AgZrSe2 in P-3m1 | HSE | atomic volume 22 Å3/atom